{"formula": "silver (Ag)", "sg": "Fm3̄m", "case": "1/6[112̄](111) slip, 3% compressive strain normal to the plane, including the work done against the constant normal stress", "xc": "r²SCAN", "magnitude of the slip displacement vector [angstrom]": 1.676}